With PET-OMat-S (machine-learned potential), we obtain for RbCd4P2Sb in R-3m (remark: without LO-TO splitting) an ω_max(Γ) of 249 1/cm.
Calculations on LiCoC2O6 in R-3 with DFT (PBEsol) (remark: without LO-TO splitting) yield an ω_max(Γ) of 1431 1/cm.